Crystal	Space group	System	Functional	Average volume per atom [Å^3/atom]
RuCoNi2Si8 (ruthenium cobalt nickel silicide)	R-3m	at 3 GPa	HISS	12.8